DFT results

At the ωB97M-V/C-PCM//B3LYP-D4 level, hydrolytic cleavage of the silicon–oxygen bond of the SiO2 model compound Si(OSiH3)2(OH)-OSiH3 facilitated by aqueous HF (3 additional explicit H₂O, etchant at 1 mol L⁻¹, associative reaction path) (remark: this method missed its lab check; the change with temperature is unreliable) shows a log10 of the Eyring rate per bond in s⁻¹ (80 °C, 1 mol/L of etchant) of -3.2.
According to r²SCAN-D4/SMD//B3LYP-D4, the aqueous cleavage of the Si-H bond of SiH(SiH3)2-H (a cluster model of silicon) by water (helped by F⁻) (3 additional explicit H₂O, etchant at 1 mol L⁻¹, associative reaction path) (remark: this method missed its lab check; the change with temperature is unreliable) has a log10 of the Eyring rate per bond in s⁻¹ (80 °C, 1 mol/L of etchant) of -2.8.
At the r²SCAN-D4/SMD//B3LYP-D4 level, the aqueous oxidation of the Si-Ge bond of SiH2(GeH3)-GeH3 (a cluster model of SiGe) by peracetic acid (3 further explicit waters, etchant at 1 mol/L, one-step oxidation) (remark: this method missed its lab check; the change with temperature is unreliable; ωB97M-V's barriers for Ge and SiGe are far above those from measured etch rates) shows a log10 of the Eyring rate per bond in s⁻¹ (80 °C, 1 mol/L of etchant) of 0.0.
According to PBE0-D3(BJ)/SMD//B3LYP-D4, H3O⁺-assisted hydrolysis of InCl2(H2O)–SbH2 (a cluster mimicking InSb) at the In–Sb bond in water (hydrolytic pathway, 1 M etchant, 3 added explicit waters) (remark: this method missed its lab check; the change with temperature is unreliable; the metal has fewer neighbors than in many solids, so may react far more easily than its film; the metal may hold too few waters; ωB97M-V's barriers on metals are below measured ones) has a log10 of the Eyring rate per bond in s⁻¹ (80 °C, 1 mol/L of etchant) of -3.5 and a log10 of the Eyring rate per bond in s⁻¹ (160 °C, 1 mol/L of etchant) of -2.3.
At the LC-ωPBE-D3(BJ)/SMD//B3LYP-D4 level, the aqueous oxidation of the Si-Si bond of SiH3-SiH3 (a cluster model of silicon) by peracetic acid (+3 explicit H2O, 1 M etchant, 1-step oxidation) (remark: this method missed its lab check; the change with temperature is unreliable) shows a log10 of the Eyring rate per bond in s⁻¹ (80 °C, 1 mol/L of etchant) of -8.6.
According to ωB97M-V/C-PCM//B3LYP-D4, the Si(SiH3)(OH)2-SiH3 + CH3CO3H reaction (aqueous Si-Si oxidation, cluster model of Si) (3 additional explicit water molecules, 1 M etchant, stepwise oxidation) (remark: this method missed its lab check; the change with temperature is unreliable) has a log10 of the Eyring rate per bond in s⁻¹ (80 °C, 1 mol/L of etchant) of -1.5.
At the PBE0-D3(BJ)/SMD//B3LYP-D4 level, the aqueous cleavage of the Ge-Si bond of GeH-Si at a corner of a ten-atom cage cut from silicon and capped with H, as on a (111) face, with Si elsewhere (a cluster model of SiGe) by HF2⁻ (adduct-free direct pathway, 1 M etchant, 3 added explicit waters) (remark: this method missed its lab check; the change with temperature is unreliable; ωB97M-V's barriers for Ge and SiGe are far above those from measured etch rates) shows a log10 of the Eyring rate per bond in s⁻¹ (80 °C, 1 mol/L of etchant) of -14.8.
At the PBE0-D3(BJ)/SMD//B3LYP-D4 level, the aqueous cleavage of the Si-N bond of Si(NHSiH3)(NH2)2-NH2 (a cluster model of silicon nitride) by HF with H3O⁺ (3 further explicit waters, etchant at 1 mol/L, its parts already together, associative path) (remark: this method missed its lab check; the change with temperature is unreliable; ωB97M-V's Si-N barriers are far below those from measured etch rates) shows a log10 of the Eyring rate per bond in s⁻¹ (80 °C, 1 mol/L of preassociated etchant) of 7.7.
At the PBE0-D3(BJ)/SMD//B3LYP-D4 level, the aqueous cleavage of the Al-F bond of AlF2(H2O)3-F by F⁻ (3 further explicit waters, etchant at 1 mol/L, a path on which the metal first binds the new group) (remark: this method missed its lab check; the change with temperature is unreliable; ωB97M-V's barriers on metals are below measured ones) shows a log10 of the Eyring rate per bond in s⁻¹ (80 °C, 1 mol/L of etchant) of 5.6.
At the PBE0-D3(BJ)/SMD//B3LYP-D4 level, the aqueous cleavage of the Si-H bond of Si(SiH3)(PH2)(OH)-H (a cluster model of silicon with phosphorus) by water (3 additional explicit water molecules, pure water, associative mechanism) (remark: this method missed its lab check; the change with temperature is unreliable) shows a log10 of the Eyring rate per bond in s⁻¹ (80 °C, in pure water) of -1.3 and a log10 of the Eyring rate per bond in s⁻¹ (160 °C, in pure water) of -0.2.
According to LC-ωPBE-D3(BJ)/SMD//B3LYP-D4, the aqueous cleavage of the Ge-Ge bond of GeH2(GeH3)-GeH3 (a cluster model of germanium) by HF with H3O⁺ (direct reaction with 1 M pre-associated etchant without forming an adduct, 3 extra explicit solvent waters) (remark: this method missed its lab check; the change with temperature is unreliable; ωB97M-V's barriers for Ge and SiGe are far above those from measured etch rates) has a log10 of the Eyring rate per bond in s⁻¹ (80 °C, 1 mol/L of preassociated etchant) of -16.4.
At the r²SCAN-D4/SMD//B3LYP-D4 level, HF-mediated Si–O bond scission in the SiO2 model cluster SiF3-OSiF3 in water (3 additional explicit H₂O, etchant at 1 mol L⁻¹, associative reaction path) (remark: this method missed its lab check; the change with temperature is unreliable) shows a log10 of the Eyring rate per bond in s⁻¹ (80 °C, 1 mol/L of etchant) of 8.7.
At the DLPNO-CCSD(T)/CBS//B3LYP-D4 plus ωB97M-V/SMD solvation level, the aqueous cleavage of the Si-H bond of Si(SiH3)(CH3)(OH)-H (a cluster model of silicon with carbon) by OH⁻ (3 additional explicit H₂O, etchant at 1 mol L⁻¹, associative reaction path) (remark: this method missed its lab check; the change with temperature is unreliable) shows a log10 of the Eyring rate per bond in s⁻¹ (80 °C, 1 mol/L of etchant) of 2.8.
According to DLPNO-CCSD(T)/CBS//B3LYP-D4 plus ωB97M-V/SMD solvation, silicon–carbon bond scission by the HF2⁻ ion in water for SiC or SiCO modeled as the cluster Si(OH)3-CH2SiH3 (no further explicit waters, etchant at 1 mol/L, associative path) (remark: this method missed its lab check; the change with temperature is unreliable; B3LYP-D4 and ωB97M-V disagree, so the saddle may be misplaced; with so few waters the separated reactants lie too high, so the etchant seems too reactive) has a log10 of the Eyring rate per bond in s⁻¹ (80 °C, 1 mol/L of etchant) of -5.8.
According to LC-ωPBE-D3(BJ)/SMD//B3LYP-D4, the breaking of the silicon-silicon bond in Si(OH)3-SiH3 (a molecular model of silicon) by NH3 under aqueous conditions (3 additional explicit H₂O, etchant at 1 mol L⁻¹, associative reaction path) (remark: this method missed its lab check; the change with temperature is unreliable) has a log10 of the Eyring rate per bond in s⁻¹ (80 °C, 1 mol/L of etchant) of -5.4.
At the PBE0-D3(BJ)/SMD//B3LYP-D4 level, HCl-mediated Sc–O bond scission in the Sc2O3 model cluster Sc(OH)2(H2O)-OSc(OH)2(H2O) in water (via initial addition of the incoming ligand to the metal, 1 M etchant as a preformed complex, 3 added explicit waters) (remark: this method missed its lab check; the change with temperature is unreliable; the metal has fewer neighbors than in many solids, so may react far more easily than its film; the metal may hold too few waters; ωB97M-V's barriers on metals are below measured ones; forms with a further bridge, which can be much lower, were left out) shows a log10 of the Eyring rate per bond in s⁻¹ (80 °C, 1 mol/L of preassociated etchant) of 5.0.